ZrTi2S6, 2D form
functional: optB86b-vdW
valence band maximum below the vacuum level: 6.0 eV

SnZrS2Se2, sheet
functional: HSE06
valence band maximum below the vacuum level: 6.3 eV

GeYSbSe4, 2D form
functional: rev-vdW-DF2
valence band maximum below the vacuum level: 6.1 eV

GeSb2Se4, 2D form, +1% uniaxial strain in its plane, at right angles to a shortest lattice vector
functional: GGA-PBE
remark: doubtful
valence band maximum below the vacuum level: 4.9 eV

AgNbCl6, 2D form
functional: GGA-PBEsol
valence band maximum below the vacuum level: 6.6 eV

Sc2SbAsSe3Te3, sheet
functional: LDA
remark: doubtful
valence band maximum below the vacuum level: 5.1 eV

BiSb3S6, sheet
functional: LDA
remark: doubtful
valence band maximum below the vacuum level: 6.2 eV

ordered GeSe0.25S1.75, 2D form, on the lattice of Sn4SeS7
functional: r²SCAN
remark: doubtful
valence band maximum below the vacuum level: 7.0 eV